DFT results

Within RPBE, Mg at the Σ3 (112)[1-10] symmetric tilt grain boundary in fcc Rh (one solute atom per 0.71 nm²) (remark: only its sign in r2SCAN was checked against measurements) is found to have a Rice-Wang change in the work of separation per solute atom (negative if embrittling) (solute at its most stable site on either fracture surface) of -0.51 eV.
the fourth intermediate in the aqueous cleavage of the Si-N bond of Si(NH2)F2-NHSiH3 (a cluster model of silicon nitride) by acid hydrolysis with H3O⁺ (3 further explicit waters, etchant at 1 mol/L, associative path; at this point: adduct) was studied in ωB97M-V/SMD//B3LYP-D4, where its Si-N Wiberg bond order (bond to the leaving group) equals 0.46, its intrinsic atomic orbital charge on the central Si equals 1.90 e and its intrinsic atomic orbital charge on the leaving N equals -0.93 e.
Bis(cyclopentadienyl)dimethylhafnium adsorbed on a full inhibitor layer of acetic acid (bound by AcOH + OH* → C2H3O2* + H2O; 6.7 per nm²) on amorphous HfO2 with 6.7 OH per nm² (1.19 nm² cell) was studied in transition-state theory on optB88-vdW//r2SCAN+rVV10 (remark: not checked against measurements; one patch of a glass that a learned potential made; with estimated vibrations), where its Arrhenius activation energy of molecular desorption (250 °C) equals 0.90 eV, its log10 of the rate constant of molecular desorption in s⁻¹ (150 °C) equals 7.0, its log10 of the rate constant of molecular desorption in s⁻¹ (250 °C) equals 9.1 and its log10 of the rate constant of molecular desorption in s⁻¹ (350 °C) equals 10.5.
The reaction Al* + 3 F* + 3 HBr(g) → Al vacancy + AlBr3(g) + 3 HF(g) at a top Al atom (originally bonded to 4 F and 2 O) on amorphous AlOF (a-AlOF) (in a rebuilt form of the surface, 1.39 nm² cell) was studied in ωB97M-V//r2SCAN+rVV10 (remark: r2SCAN+rVV10 missed its lab check on which materials etch; one site of one small amorphous model), where its overall reaction energy per atom removed equals 6.05 eV.
Within r²SCAN, substitutional W on the Al site at a superlattice intrinsic stacking fault on the (111) plane in Al$_3$Sc (scandium trialuminide) (Pm$\bar{3}$m) (with a shift of 1/3[-1-12]) (remark: not checked against measurements) is found to have a segregation energy (on the site nearest the fault plane, negative if bound) of -0.219 eV and a change in the fault energy per 1% of sites (estimated for a dilute random solution) of -12.9 mJ/m².
An O atom (neighbours Ga at 1.85 Å (which has 4 O), Ga at 1.89 Å (4 O), In at 2.15 Å (6 O); 2.51 Å from the defect) at an O vacancy (charge +2; the missing O was bonded to 2 Ga and 1 Zn; nearest metals Zn at 1.6 Å, Ga at 2.3 Å, Ga at 2.3 Å, Ga at 2.6 Å and Ga at 3.2 Å) in amorphous InGaZnO4 was studied in r2SCAN with half a core hole (remark: such values missed their lab check; a learned potential made the glass), where its shift of the onset of the O K-edge absorption (relative to the same atom without the defect) equals 0.03 eV and its shift of the centroid of the O K-edge absorption (relative to the same atom without the defect) equals -0.33 eV.
the gas-phase reaction NbCl5(NH2Me) → NbCl5 + MeNH2 was studied in ωB97M(2)//PBE0-D3(BJ) (remark: not checked against measurements), where its bond dissociation enthalpy at 298 K equals 124.4 kJ/mol.
hydrolysis of the Si–N bond in the silicon nitride cluster model Si(NH$_2$)(OH)$_2$-NH$_2$ by water in aqueous solution (3 further explicit waters, in pure water, an alternative to the lowest path found, associative path) was studied in LC-ωPBE-D3(BJ)/SMD//B3LYP-D4 (remark: this method missed its lab check; ωB97M-V's Si-N barriers are far below those from measured etch rates), where its Gibbs energy barrier at 25 °C (largest rise from the reactants or any minimum reached first) equals 55.5 kJ/mol.
vacancy-compensated Ga-doped Pca2₁ Hf$_{0.5}$Zr$_{0.5}$O$_2$, Ga on 6.25% of cation sites and vacancies on 1.56% of O sites ((001) film at -1% biaxial strain, one quasi-random Hf15Zr15Ga2O63 cell, uniform polarization reversal with the polar and spacer layers swapping roles) was studied in r2SCAN+rVV10 (remark: not checked against measurements), where its switching barrier equals 46.6 meV per formula unit, its energy of the reversed state relative to the start, with the dopants left in place equals 25.5 meV per formula unit and its spontaneous polarization (half the charge switched along c) equals 48.4 μC/cm².
Within transition-state theory on optB88-vdW//r2SCAN+rVV10, the reaction [C2H3O2]* + Zr(NMe2)4 → NMe2* + [C2H3O2]Zr(NMe2)3* (Zr(NMe2)4 = tetrakis(dimethylamido)zirconium) at a full inhibitor layer of acetic acid (bound by AcOH → C2H3O2* + ½ H2; 7.4 per nm²), less one molecule per cell, on clean W(110) surface (1.48 nm² cell, gas at 10 Pa) (remark: not checked against measurements; from a constrained structure, not a true saddle; with estimated vibrations) is found to have a log10 of the rate constant of the reaction from the adsorbed state in s⁻¹ (250 °C) of -41.6.
Within transition-state theory on rev-vdW-DF2//r2SCAN+rVV10, the reaction N-H* + RuCp2 → N-Ru(C5H5)* + CpH (RuCp2 = bis(cyclopentadienyl)ruthenium) at a full inhibitor layer of acetic acid (bound by AcOH + NH2* → C2H3O2* + NH3; 4.3 per nm²) on amorphous Si$_3$N$_4$ surface with 4.3 NH$_2$ nm⁻² and 4.3 NH nm⁻² (1.16 nm² cell, gas at 10 Pa) (remark: not checked against measurements; its edge-sharing tetrahedra may be unusually reactive; one patch of a glass that a learned potential made; the slab has a lower form; with estimated vibrations) is found to have a Arrhenius activation energy of the reaction from the adsorbed state (250 °C) of 3.27 eV, a log10 of the rate constant of the reaction from the adsorbed state in s⁻¹ (250 °C) of -19.8, a log10 of the reverse rate constant in s⁻¹ (250 °C) of 4.3, a Arrhenius activation energy of desorption of the gaseous product (250 °C) of 1.05 eV, a log10 of the rate constant of desorption of the gaseous product in s⁻¹ (250 °C) of 8.3 and a log10 of the reaction probability per collision (250 °C) of -30.7.
single Bi atom on freestanding 1T-HfSe$_2$ monolayer with one Se vacancy in the top Se layer was studied in RPBE on r2SCAN+rVV10 geometries (remark: the same calculation in r2SCAN+rVV10 missed its lab check; may not be converged), where its binding energy (at its deepest site, against the free atom, positive if bound) equals 2.06 eV, its energy relative to the free atom (at the transition state for passing through) equals 1.82 eV, its energy relative to an adatom on the pristine sheet (at its deepest site) equals -2.05 eV and its energy relative to an adatom on the pristine sheet (at the transition state for passing through) equals 1.83 eV.
N impurity in the Σ7 (0001) twist GB of hcp Ru (most stable site, one solute atom per 1.33 nm²) was studied in r²SCAN, where its shortest N-Ru distance from the solute equals 1.96 Å, its Bader charge of the N solute equals -1.09 e and its Voronoi volume of the N solute equals 9.1 Å³.
the reaction H2* → 2 H* on Mo/Si-terminated tetragonal MoSi2(110) was studied in r2SCAN+rVV10//rev-vdW-DF2 (remark: the same calculation in rev-vdW-DF2 missed its lab check), where its activation barrier from the adsorbed reactant equals 0.31 eV and its energy of the transition state relative to the gas-phase reactant equals -0.38 eV.
A free-standing 0.65 nm thick (11-20) film of MoP (P-6m2) (4 atomic layers, 300 K, current along [0001]) was studied in r²SCAN (remark: not checked against measurements), where its ballistic conductance per width (Fermi level shifted by -0.2 eV) equals 7.14 G₀/nm, its ballistic conductance per width (Fermi level shifted by -0.1 eV) equals 5.61 G₀/nm, its ballistic conductance per width (Fermi level shifted by +0.1 eV) equals 4.95 G₀/nm and its ballistic conductance per width (Fermi level shifted by +0.2 eV) equals 5.40 G₀/nm.
Within GGA-PBEsol, substitutional Al ($\mathrm{Al_{Ir}}$) in Ir (iridium) (remark: this method missed its lab check) is found to have a change in formation energy at a hydrostatic volume change of -1.5% of -23 meV, a change in formation energy at a hydrostatic volume change of +1.5% of 15 meV, a change in formation energy at -2% biaxial strain in the (111) plane of -81 meV, a change in formation energy at +2% biaxial strain in the (111) plane of -2 meV, a change in formation energy at -1% strain under uniaxial stress along [100] of -10 meV and a change in formation energy at +1% strain under uniaxial stress along [100] of 1 meV.
the aqueous cleavage of the Si-N bond of Si(NH2)F2-NHSiH3 (a cluster model of silicon nitride) by F⁻ (3 further explicit waters, etchant at 1 mol/L, associative path) was studied in ωB97M-V/C-PCM//B3LYP-D4 (remark: this method missed its lab check), where its Gibbs energy of the reactant complex relative to the separated reactants (25 °C) equals 27.9 kJ/mol, its Gibbs energy of the first transition state relative to the separated reactants (Si-O forms, 25 °C) equals 48.9 kJ/mol, its Gibbs energy of the first intermediate relative to the separated reactants (adduct, 25 °C) equals 24.0 kJ/mol, its Gibbs energy of the second transition state relative to the separated reactants (2 H transfers, 25 °C) equals 48.7 kJ/mol, its Gibbs energy of the second intermediate relative to the separated reactants (adduct, 25 °C) equals 18.5 kJ/mol and its Gibbs energy of the third transition state relative to the separated reactants (2 H transfers, 25 °C) equals 20.2 kJ/mol.
the gas-phase dissociative electron attachment e⁻ + TiF(NMe2) → TiF + NMe2⁻ was studied in ωB97M-V//ωB97X-D3(BJ) (remark: not checked against measurements), where its thermochemical threshold energy at 0 K equals 2.98 eV.
The recoil ejection of CuCl from the surface of (111)-oriented copper with 4.6 × 10¹⁴ chlorine atoms/cm² added to its bare surface (kick along the outward normal to the group CuCl as a whole with ligands that it shared with its neighbours, which has 9 Cu-Cu and 2 Cl-Cu bonds to the surface and whose Cu lies 1.82 Å below the highest atom, 0.66 nm² cell at 0 K) was studied in r2SCAN+rVV10 on r2SCAN geometries (remark: the same calculation in r2SCAN missed its lab check on differences between elements' cohesive energies), where its frozen-atom removal energy (to take neutral CuCl far away with every atom frozen) equals 5.28 eV.
A vacancy of O in Si2N2O (Cmc21) (in its lowest form at each charge) was studied in HSE (remark: not checked against measurements), where its relaxation volume (charge +2, Fermi level at the valence band top) equals 3.6 Å³, its relaxation volume (charge +2, Fermi level at the conduction band bottom) equals 22.1 Å³, its slope of the formation energy with tensile biaxial strain in the (001) plane (charge +2, Fermi level at the valence band top) equals -39 meV/% and its slope of the formation energy with tensile strain under uniaxial stress along [100] (charge +2, Fermi level at the valence band top) equals 58 meV/%.
the reaction 2 RuCl4(g) + 7/2 Si2H6(g) → Ru2Si3(s) + 4 SiCl2(g) + 21/2 H2(g) was studied in RPBE//rev-vdW-DF2 (remark: this method missed its lab check, putting depositions too far uphill), where its electronic reaction energy equals -7.19 eV, its reaction free energy with each gas at 1 bar (200 °C) equals -12.50 eV, its reaction free energy with each gas at 1 bar (300 °C) equals -13.49 eV and its reaction free energy with each gas at 1 bar (400 °C) equals -14.49 eV.
Within transition-state theory on ωB97M-V//r2SCAN+rVV10, the reaction Mo(CO)6 → Mo(CO)5* + CO on hydrogen-passivated Si$_{0.5}$Ge$_{0.5}$(100)-(2×1) surface with a single H on every dimer atom (1.22 nm² cell, gas at 10 Pa) (remark: not checked against measurements; one random arrangement of the alloy) is found to have a Arrhenius activation energy of desorption of the gaseous product (250 °C) of 0.15 eV and a log10 of the rate constant of desorption of the gaseous product in s⁻¹ (250 °C) of 12.4.
single Ta atom on freestanding 1H-MoS$_2$ monolayer with two adjacent S vacancies in the top S layer was studied in HSE06+rVV10 on r2SCAN+rVV10 geometries (remark: not checked against measurements; from below, a trap on the path costs more to leave; leaving the opening costs more; this method shows no barrier at that structure), where its barrier to pass through the sheet from where it lands (from below) equals -0.12 eV.
an isolated system of one neutral vanadium atom and one neutral copper atom (lowest electronic state found, relative to the separate atoms) was studied in scalar-relativistic ωB97M-V (remark: not checked against measurements), where its interaction energy (1.8 Å apart) equals 0.816 eV and its interaction energy (2 Å apart) equals -0.770 eV.